Calculated properties

## gamma′-Ni<sub>3</sub>Ga
HSE results
D(E) averaged from about 0.2 eV below to about 0.2 eV above E<sub>F</sub>: 0.249 states/eV per atom
spin polarization near E<sub>F</sub>: 7.80 %
largest on-site spin moment: 0.513 Bohr magnetons

## LiK<sub>2</sub>BiCl<sub>6</sub> in R3, with the lattice vectors of LiAg<sub>2</sub>BiCl<sub>6</sub>
CAM-B3LYP results
calculated energy band gap: 7.50 eV

## CdHgSe2 in Cm
r²SCAN results
ρ<sub>calc</sub>: 6.691 g/cc
mean nearest-neighbour (NN) spacing: 2.661 Å
a-axis length: 16.09 Å
b lattice parameter: 4.361 Å
lattice constant c: 7.529 Å
angle β between the conventional lattice vectors a and c: 117.8 °

## SrCuInSe<sub>3</sub> in P2<sub>1</sub>/m
GGA-PBEsol results
remark: without LO-TO splitting
top zone-centre optical mode: 203 cm⁻¹

## Zr<sub>2</sub>V<sub>3</sub>Ir in R-3m
HSEsol results
minimum optical phonon frequency ω<sub>min</sub> at the Γ point (imaginary modes negative): 158.2 cm⁻¹

## LaCo<sub>4</sub>Al<sub>3</sub> in R-3m
HSE results
elastic modulus C<sub>33</sub>: 164.0 GPa
elastic modulus C<sub>44</sub>: 18.20 GPa
Poisson's ratio (Voigt–Reuss–Hill average): 0.359

## Ni<sub>3</sub>Cu<sub>2</sub>Pt in C2/m
AM05 results
remark: doubtful: it includes the strain energy of another functional's geometry
E<sub>f</sub>: 0.01 eV/atom

## ZnP<sub>2</sub>Te in R3m
SCAN+rVV10 results
E<sub>f</sub>: 0.08 eV/atom

## HfAgZn2 in Fm-3m
r²SCAN results
D(E) averaged from about 0.2 eV below to about 0.2 eV above E<sub>F</sub>: 0.432 states/eV per atom
average electron speed at the Fermi level: 5.573 10⁵ m/s

## Rh<sub>2</sub>Cu in I4/mmm, with the lattice vectors of Au<sub>2</sub>Cu
SCAN results
D(E) averaged from about 0.2 eV below to about 0.2 eV above E<sub>F</sub>: 1.483 states/eV per atom
average electron speed at the Fermi level: 2.689 10⁵ m/s

## Ca<sub>2</sub>BaTe<sub>3</sub> in P-3m1
r²SCAN results
CBM effective mass: 0.38 m_e

## Ta<sub>4</sub>WRu in P4/mmm
HSE12s results
calculated energy band gap: 0.00 eV